When Cr on Ga's site in α-Ga2O3 (R-3c) (neutral, 3 unpaired electrons, 1e20 defects/cm³) is calculated with r2SCAN + T-matrix and Boltzmann transport (remark: this method missed its lab check; leaves out scattering by the defect's spin or reorientation), the average inverse relaxation time for phonon-defect scattering at 1.5 THz is 0.13 ns⁻¹, the average inverse relaxation time for phonon-defect scattering at 2 THz is 0.42 ns⁻¹, the average inverse relaxation time for phonon-defect scattering at 3 THz is 2.3 ns⁻¹, the average inverse relaxation time for phonon-defect scattering at 4 THz is 13 ns⁻¹, the average inverse relaxation time for phonon-defect scattering at 6 THz is 31 ns⁻¹ and the average inverse relaxation time for phonon-defect scattering at 8 THz is 28 ns⁻¹.
When substitutional I in diamond cubic silicon (Fd-3m, cubic) (q = +2, 1 unpaired spin, defect density 1e20 cm⁻³, without phonon-carrier scattering) is calculated with HSE06 (partly with r2SCAN force constants) + T-matrix and Boltzmann transport (remark: the same calculation in r2SCAN missed its lab check on dopants that give free carriers; leaves out scattering by the defect's spin or reorientation; from a small supercell, whose images affect the defect strongly), the average inverse relaxation time for phonon-defect scattering at 1 THz is 1.0 ns⁻¹, the average inverse relaxation time for phonon-defect scattering at 1.5 THz is 8.9 ns⁻¹, the average inverse relaxation time for phonon-defect scattering at 2 THz is 180 ns⁻¹, the average inverse relaxation time for phonon-defect scattering at 3 THz is 170 ns⁻¹, the average inverse relaxation time for phonon-defect scattering at 4 THz is 170 ns⁻¹ and the average inverse relaxation time for phonon-defect scattering at 6 THz is 120 ns⁻¹.
When interstitial Fe in ZnInGaO4 (indium gallium zinc oxide) (R3m, rhombohedral) (ordered model, q = +3, spin moment 5 μB, without phonon-carrier scattering, n_def = 1×10²⁰ cm⁻³) is calculated with HSE06 (partly with r2SCAN force constants) + T-matrix and Boltzmann transport (remark: the same calculation in r2SCAN missed its lab check on dopants that give free carriers; the defect's scattering is probably a little low; leaves out scattering by the defect's spin or reorientation; the real, disordered material conducts heat much less well), the average inverse relaxation time for phonon-defect scattering at 1.5 THz is 16 ns⁻¹.
We ran PBEsol (partly with r2SCAN force constants) + T-matrix and Boltzmann transport on substitutional Sr on the Zn site in wurtzite zinc oxide (electrically neutral, 1x10^20 defects/cc) (remark: the same calculation in r2SCAN missed its lab check; the longest shear waves are probably too slow) and found that its average inverse relaxation time for phonon-defect scattering at 0.5 THz is 0.11 ns⁻¹ and its average inverse relaxation time for phonon-defect scattering at 1 THz is 2.2 ns⁻¹.